{"formula": "N-Nb2O5", "sg": "C2/m", "case": "(100) biaxial strain, ε = +1.5%", "xc": "HSE06", "ε⊥ (normal to the (100) plane) [%]": -1.455}